First-principles data

## Al$_7$P$_4$SbAs$_2$ [P1]
r²SCAN results
avg. distance from As to its 4 NNs: 2.457 Å

## Ru$_3$As$_2$P$_{10}$ [P1]
HSE results
avg. distance from As to its 4 NNs: 2.354 Å

## InGa$_4$AsN$_3$Sb [Cm]
r²SCAN results
avg. distance from As to its 4 NNs: 2.446 Å
avg. distance from N to its 4 NNs: 2.081 Å

## Al$_3$As$_2$N [Cmc2$_1$]
r²SCAN results
avg. distance from As to its 4 NNs: 2.448 Å

## InGa$_2$AlSb$_2$As$_2$ [Amm2]
r²SCAN results
avg. distance from As to its 4 NNs: 2.550 Å

## Ga$_4$AlAs$_2$N$_3$ [P1]
r²SCAN results
avg. distance from As to its 4 NNs: 2.384 Å

## Lu2AsPO8 [I-4m2]
r²SCAN results
remark: doubtful: two programs disagree under PBEsol
avg. distance from As to its 4 NNs: 1.688 Å

## AlB$_3$Sb$_2$As$_2$ [Cm]
r²SCAN results
avg. distance from As to its 4 NNs: 2.190 Å
avg. distance from Sb to its 4 NNs: 2.392 Å

## Mg$_2$SnGeAs$_3$P [P1]
r²SCAN results
avg. distance from As to its 4 NNs: 2.571 Å